First-principles data

Pd₂AgS₄ (P2/m) was studied in DFT-r2SCAN, where its volume equals 19 Å³ per atom.